Relaxed structures from a DFT study of Y on Ge's site next to a vacancy of O in GeO2 (P3121)

They can include metastable forms, forms that only their symmetry keeps from distorting, and reference structures, such as a clean host or a free molecule. Many lattices were held, and may come from another functional. Learned potentials proposed many of the starting structures, and made any amorphous part.

A supercell with the defect (41 Ge, 83 O and 1 Y atoms, net moment 1 μB), relaxed in HSE06:
125
Lattice="-2.4936 4.3191 -11.3491 12.4682 -4.3191 0 -9.9746 -8.6383 0" pbc="T T T"
Ge -3.643 -6.307 -11.338
Ge 1.352 -6.272 -11.345
Ge -6.129 -1.989 -11.327
Ge 1.144 2.457 -11.228
O 3.282 -0.39 -10.875
O 8.554 -0.326 -10.859
O -4.269 -4.762 -10.836
O 0.743 -4.725 -10.847
O -6.76 -0.45 -10.849
O -1.795 -0.396 -10.801
O -9.044 -4.596 -10.566
O -3.636 -7.378 -9.982
O 1.209 -7.316 -9.951
O -1.23 -2.987 -9.988
O 3.759 -2.981 -10.008
O 1.196 1.251 -9.988
O -6.258 -3.039 -9.942
O -3.645 1.312 -9.863
Ge 7.481 -0.018 -9.57
Ge -5.239 -4.355 -9.451
Ge -0.228 -4.303 -9.459
Ge 4.761 -4.294 -9.471
Ge 2.282 -0.016 -9.502
Ge -2.764 -0.042 -9.355
Ge -10.21 -4.224 -9.325
O -6.246 -5.693 -8.981
O 1.265 -1.331 -8.994
O 6.406 -1.298 -9.03
O -1.191 2.975 -9.022
O -1.262 -5.591 -8.933
O 3.717 -5.572 -8.903
O -3.744 -1.403 -8.908
O -1.655 -8.217 -8.079
O -4.249 -3.998 -8.061
O 0.781 -3.905 -8.093
O 5.784 -3.883 -8.125
O 3.239 0.381 -8.1
O -1.646 0.332 -8.047
O -9.36 -3.794 -7.884
Ge 6.48 -2.354 -7.666
Ge -6.094 -6.727 -7.581
Ge -1.11 -6.662 -7.559
Ge -3.593 -2.474 -7.553
Ge 1.399 -2.361 -7.598
Ge -1.104 1.92 -7.605
Ge 3.846 -6.586 -7.493
O -4.461 -6.958 -7.05
O -1.934 -2.668 -7.084
O -6.974 -2.593 -7.058
O 3.042 -2.593 -7.081
O 0.551 1.782 -7.092
O 0.54 -6.792 -7.016
O 8.06 -2.677 -7.021
O 0.551 -10.329 -6.251
O 5.589 -1.701 -6.298
O -6.938 -6.042 -6.217
O -1.98 -6.027 -6.186
O -4.424 -1.82 -6.169
O 0.539 -1.711 -6.227
O 3.024 -5.904 -6.114
Ge 3.961 -1.915 -5.772
Ge -8.581 -6.253 -5.696
Ge -3.62 -6.292 -5.678
Ge 6.394 -6.331 -5.686
Ge -1.106 -1.963 -5.722
Ge 8.903 -1.962 -5.679
Ge 1.38 -6.207 -5.61
O -1.702 -9.065 -5.165
O -4.259 -4.765 -5.155
O 5.8 -4.766 -5.204
O -1.738 -0.434 -5.196
O 3.389 -0.376 -5.203
O 3.324 -9.04 -5.112
O 0.802 -4.691 -4.984
O -8.723 -7.383 -4.368
O -1.314 -3.027 -4.361
O 3.807 -3.007 -4.38
O -3.736 -7.362 -4.305
O 1.241 -7.357 -4.308
O -6.291 -3.063 -4.319
O 8.79 -2.998 -4.283
Ge 4.787 -4.373 -3.863
Ge 2.335 0.004 -3.865
Ge -2.707 -8.666 -3.801
Ge 2.278 -8.645 -3.777
Ge -5.25 -4.351 -3.779
Ge 9.746 -4.371 -3.805
Ge -0.327 -4.283 -3.709
O 1.415 -1.397 -3.378
O 1.294 -9.99 -3.302
O -6.267 -5.668 -3.272
O 3.697 -5.604 -3.291
O 8.683 -5.638 -3.296
O 6.24 -1.341 -3.31
O -1.313 -5.614 -3.215
O 5.702 -3.947 -2.45
Ge 2.098 -2.761 -2.477
O -1.728 -8.254 -2.418
O -6.732 -8.247 -2.426
O 3.226 -8.201 -2.382
O 10.771 -3.961 -2.446
O -4.298 -3.924 -2.402
O 0.623 -3.74 -2.324
Ge 1.355 -11.044 -1.913
Ge -6.112 -6.713 -1.887
Ge -1.143 -6.714 -1.868
Ge 3.855 -6.659 -1.894
Ge -3.545 -2.414 -1.932
Ge 6.25 -2.388 -1.918
O -1.915 -2.673 -1.547
O -4.479 -6.967 -1.356
O 0.515 -6.883 -1.38
O 5.49 -6.895 -1.381
O 2.981 -11.296 -1.336
O 7.824 -2.634 -1.262
O 2.113 -2.147 -0.763
O 5.085 -1.737 -0.805
O 0.433 -10.317 -0.634
O 8.043 -6.043 -0.577
O 2.975 -5.923 -0.577
O -6.982 -6.067 -0.521
O -1.987 -6.1 -0.479
Y -0.452 -2.046 -0.229
Ge 1.357 -6.225 0
Ge 6.416 -6.248 -0.046
